- orthorhombic Cu2GeSe2S (space group Imm2, No. 44): r²SCAN ρ_calc 5.27 g cm⁻³, energy above the convex hull of competing phases 33 meV atom⁻¹, cohesive energy 3.59 eV atom⁻¹, total DOS at the Fermi energy 0.15 per eV per atom